First-principles data

HfZrNiCu in Amm2; DFT-r2SCAN; Hf 5d partial density of states at the Fermi level per eV per Hf atom: 0.79; Zr 4d partial density of states at the Fermi level per eV per Zr atom: 1.11; Ni 3d partial density of states at the Fermi level per eV per Ni atom: 0.37; Cu 3d partial density of states at the Fermi level per eV per Cu atom: 0.13
Nb2V4Ga3N3 in C2/c; DFT-r2SCAN; Nb 4d partial density of states at the Fermi level per eV per Nb atom: 0.56; V 3d partial density of states at the Fermi level per eV per V atom: 0.80; Ga 4s partial density of states at the Fermi level per eV per Ga atom: 0.024; Ga 4p partial density of states at the Fermi level per eV per Ga atom: 0.092; N 2p partial density of states at the Fermi level per eV per N atom: 0.087
Sc2Nb3Si4 in P2_1/c; DFT-r2SCAN; Sc 3d partial density of states at the Fermi level per eV per Sc atom: 0.49; Nb 4d partial density of states at the Fermi level per eV per Nb atom: 0.70; Si 3p partial density of states at the Fermi level per eV per Si atom: 0.11
Y3Fe2 in P4/mbm; DFT-r2SCAN; Y 4d partial density of states at the Fermi level per eV per Y atom: 0.84; Fe 3d partial density of states at the Fermi level per eV per Fe atom: 0.94
Ca5LaMg6 in Immm; DFT-r2SCAN; Ca 3d partial density of states at the Fermi level per eV per Ca atom: 0.74; La 5d partial density of states at the Fermi level per eV per La atom: 1.96; La 4f partial density of states at the Fermi level per eV per La atom: 0.12
TiVPd4 in Pmmm; DFT-r2SCAN; Ti 3d partial density of states at the Fermi level per eV per Ti atom: 1.50; V 3d partial density of states at the Fermi level per eV per V atom: 1.56; Pd 4d partial density of states at the Fermi level per eV per Pd atom: 0.31
MgCrIr4Ga2 in P4/mmm; DFT-r2SCAN; Cr 3d partial density of states at the Fermi level per eV per Cr atom: 0.60; Ir 5d partial density of states at the Fermi level per eV per Ir atom: 0.24; Ga 4s partial density of states at the Fermi level per eV per Ga atom: 0.006; Ga 4p partial density of states at the Fermi level per eV per Ga atom: 0.037
Ba2Pt4CuGa3 in P-4m2; DFT-r2SCAN; Ba 5d partial density of states at the Fermi level per eV per Ba atom: 0.38; Pt 5d partial density of states at the Fermi level per eV per Pt atom: 0.29; Cu 3d partial density of states at the Fermi level per eV per Cu atom: 0.11; Ga 4s partial density of states at the Fermi level per eV per Ga atom: 0.085; Ga 4p partial density of states at the Fermi level per eV per Ga atom: 0.48
Co2HfIn in P4/mmm; DFT-r2SCAN; Co 3d partial density of states at the Fermi level per eV per Co atom: 0.46; Hf 5d partial density of states at the Fermi level per eV per Hf atom: 0.37; In 5s partial density of states at the Fermi level per eV per In atom: 0.020; In 5p partial density of states at the Fermi level per eV per In atom: 0.26
Y2AlSn2 in P4/mbm; DFT-r2SCAN; Y 4d partial density of states at the Fermi level per eV per Y atom: 0.62; Al 3p partial density of states at the Fermi level per eV per Al atom: 0.19; Sn 5s partial density of states at the Fermi level per eV per Sn atom: 0.076; Sn 5p partial density of states at the Fermi level per eV per Sn atom: 0.28
NaTa3N5 in Cmcm; DFT-r2SCAN; Ta 5d partial density of states at the Fermi level per eV per Ta atom: 0.58; N 2p partial density of states at the Fermi level per eV per N atom: 0.091
Y2Mg3Au9 in C222; DFT-r2SCAN; Y 4d partial density of states at the Fermi level per eV per Y atom: 0.95; Au 5d partial density of states at the Fermi level per eV per Au atom: 0.054
Y6C2Se3S in C2/m; DFT-r2SCAN; Y 4d partial density of states at the Fermi level per eV per Y atom: 0.56; C 2p partial density of states at the Fermi level per eV per C atom: 0.073; Se 4p partial density of states at the Fermi level per eV per Se atom: 0.064; S 3p partial density of states at the Fermi level per eV per S atom: 0.049
Sc6SbAs3S2 in C2/m; DFT-r2SCAN; Sc 3d partial density of states at the Fermi level per eV per Sc atom: 0.52; Sb 5s partial density of states at the Fermi level per eV per Sb atom: 0.002; Sb 5p partial density of states at the Fermi level per eV per Sb atom: 0.10; As 4s partial density of states at the Fermi level per eV per As atom: 0.002; As 4p partial density of states at the Fermi level per eV per As atom: 0.066; S 3p partial density of states at the Fermi level per eV per S atom: 0.050
Zr21S8 in I4/m; DFT-r2SCAN; Zr 4d partial density of states at the Fermi level per eV per Zr atom: 0.86; S 3p partial density of states at the Fermi level per eV per S atom: 0.068
YPt2Ge in Pnma; DFT-r2SCAN; Y 4d partial density of states at the Fermi level per eV per Y atom: 0.40; Pt 5d partial density of states at the Fermi level per eV per Pt atom: 0.16; Ge 4s partial density of states at the Fermi level per eV per Ge atom: 0.029; Ge 4p partial density of states at the Fermi level per eV per Ge atom: 0.27
Cs3Pa2Se5F2 in I4/mmm; r2SCAN+rVV10; Pa 6d partial density of states at the Fermi level per eV per Pa atom: 0.004; Pa 5f partial density of states at the Fermi level per eV per Pa atom: 5.56; Se 4p partial density of states at the Fermi level per eV per Se atom: 0.001; F 2p partial density of states at the Fermi level per eV per F atom: 0.00
TiSn2 in I4/mcm; DFT-r2SCAN; Ti 3d partial density of states at the Fermi level per eV per Ti atom: 0.54; Sn 5s partial density of states at the Fermi level per eV per Sn atom: 0.045; Sn 5p partial density of states at the Fermi level per eV per Sn atom: 0.22
TiTaP2 in P-3m1; DFT-r2SCAN; Ti 3d partial density of states at the Fermi level per eV per Ti atom: 1.37; Ta 5d partial density of states at the Fermi level per eV per Ta atom: 0.96; P 3p partial density of states at the Fermi level per eV per P atom: 0.073
CdZnAsBr in R3m; r2SCAN+rVV10; Cd 4d partial density of states at the Fermi level per eV per Cd atom: 0.00; Zn 3d partial density of states at the Fermi level per eV per Zn atom: 0.003; As 4s partial density of states at the Fermi level per eV per As atom: 0.00; As 4p partial density of states at the Fermi level per eV per As atom: 0.050; Br 4p partial density of states at the Fermi level per eV per Br atom: 0.00
La2Pd5Sn2 in P4/mmm; DFT-r2SCAN; La 5d partial density of states at the Fermi level per eV per La atom: 0.64; La 4f partial density of states at the Fermi level per eV per La atom: 0.060; Pd 4d partial density of states at the Fermi level per eV per Pd atom: 0.19; Sn 5s partial density of states at the Fermi level per eV per Sn atom: 0.032; Sn 5p partial density of states at the Fermi level per eV per Sn atom: 0.53
La3Ga4Si4 in C2/m; DFT-r2SCAN; La 5d partial density of states at the Fermi level per eV per La atom: 0.51; La 4f partial density of states at the Fermi level per eV per La atom: 0.12; Ga 4s partial density of states at the Fermi level per eV per Ga atom: 0.055; Ga 4p partial density of states at the Fermi level per eV per Ga atom: 0.15; Si 3p partial density of states at the Fermi level per eV per Si atom: 0.19
AuGaGe in F-43m; DFT-r2SCAN; Au 5d partial density of states at the Fermi level per eV per Au atom: 0.099; Ga 4s partial density of states at the Fermi level per eV per Ga atom: 0.12; Ga 4p partial density of states at the Fermi level per eV per Ga atom: 0.20; Ge 4s partial density of states at the Fermi level per eV per Ge atom: 0.063; Ge 4p partial density of states at the Fermi level per eV per Ge atom: 0.30
Y2MnRh3Ge4 in P-4m2; DFT-r2SCAN; Y 4d partial density of states at the Fermi level per eV per Y atom: 0.60; Mn 3d partial density of states at the Fermi level per eV per Mn atom: 0.47; Rh 4d partial density of states at the Fermi level per eV per Rh atom: 0.50; Ge 4s partial density of states at the Fermi level per eV per Ge atom: 0.029; Ge 4p partial density of states at the Fermi level per eV per Ge atom: 0.35